unmodified RuO2 (110) surface, ordered monolayer of the thiol C8H18S (R-SH → RS* + H*, R = octyl, H* on a surface anion) by rev-vdW-DF2 (remark: not checked against measurements; r2SCAN+rVV10's magnetism here may be an artefact; a small difference, which magnifies errors; at one density or more, without spin, though the layer may be magnetic) -> incremental reaction energy per added molecule (2.55 → 3.40 nm⁻², negative if exothermic) -1.9 eV
bare Ti(0001), ordered monolayer of the phosphonic acid C8H19O3P (R-PO(OH)2 → RPO3H* + ½ H2, R = octyl) by optB88-vdW on rev-vdW-DF2 geometries (remark: not checked against measurements; r2SCAN+rVV10's magnetism here may be an artefact; a small difference, which magnifies errors; at one density or more, without spin, though the layer may be magnetic; at one density or more, a packing with broken molecules is lower, so the layer may not last) -> incremental reaction energy per added molecule (3.85 → 4.49 nm⁻², negative if exothermic) -5.3 eV
bare (111)-oriented nickel surface, ordered monolayer of the thiol C11H24OS (R-SH → RS* + ½ H2, R = 11-hydroxyundecyl) by rev-vdW-DF2 (remark: not checked against measurements; a small difference, which magnifies errors) -> incremental reaction energy per added molecule (3.85 → 4.81 nm⁻², negative if exothermic) -2.5 eV, incremental reaction energy per added molecule (4.81 → 5.50 nm⁻², negative if exothermic) -2.7 eV
bare (111)-oriented silver surface, ordered monolayer of the thiol C6HF5S (R-SH → RS* + ½ H2, R = pentafluorophenyl) by rev-vdW-DF2 (remark: not checked against measurements; without the metal adatoms that real thiolates bind; a small difference, which magnifies errors) -> incremental reaction energy per added molecule (2.78 → 3.47 nm⁻², negative if exothermic) -1.0 eV, incremental reaction energy per added molecule (3.47 → 3.97 nm⁻², negative if exothermic) -0.4 eV
bare (111)-oriented iridium surface, ordered monolayer of the alcohol C18H38O (R-OH → RO* + ½ H2, R = octadecyl) by optB88-vdW on rev-vdW-DF2 geometries (remark: not checked against measurements; a thicker slab probably binds a little more strongly; a small difference, which magnifies errors) -> incremental reaction energy per added molecule (3.93 → 4.49 nm⁻², negative if exothermic) -1.6 eV, incremental reaction energy per added molecule (4.49 → 5.24 nm⁻², negative if exothermic) -1.3 eV
clean rutile SnO2(110) slab, ordered monolayer of the carboxylic acid C13H26O2 (R-COOH → RCOO* + H*, R = dodecyl, H* on a surface anion) by r2SCAN+rVV10 on rev-vdW-DF2 geometries (remark: not checked against measurements; sensitive to the slab's thickness; a small difference, which magnifies errors; at one density or more, not every molecule is bonded to the surface; at one density or more, protons moved, so the layer isn't quite the equation's product) -> incremental reaction energy per added molecule (3.11 → 4.66 nm⁻², negative if exothermic) -1.9 eV
bare (110)-oriented molybdenum surface, ordered monolayer of the thiol C6HF5S (R-SH → RS* + ½ H2, R = pentafluorophenyl) by BEEF-vdW on rev-vdW-DF2 geometries (remark: not checked against measurements; a small difference, which magnifies errors; at one density or more, a packing with broken molecules is lower, so the layer may not last) -> incremental reaction energy per added molecule (2.86 → 3.58 nm⁻², negative if exothermic) -3.3 eV
unmodified GaN (10-10) surface, ordered monolayer of the carboxylic acid C19H38O2 (R-COOH → RCOO* + H*, R = octadecyl, H* on a surface anion) by BEEF-vdW on rev-vdW-DF2 geometries (remark: not checked against measurements; a small difference, which magnifies errors) -> incremental reaction energy per added molecule (2.43 → 3.04 nm⁻², negative if exothermic) -4.6 eV, incremental reaction energy per added molecule (3.04 → 4.06 nm⁻², negative if exothermic) -3.3 eV
bare (111)-oriented rhodium surface, ordered monolayer of the thiol C11H25NS (R-SH → RS* + ½ H2, R = 11-aminoundecyl) by rev-vdW-DF2 (remark: not checked against measurements; a small difference, which magnifies errors) -> incremental reaction energy per added molecule (4.02 → 4.60 nm⁻², negative if exothermic) -2.1 eV, incremental reaction energy per added molecule (4.60 → 5.36 nm⁻², negative if exothermic) -2.3 eV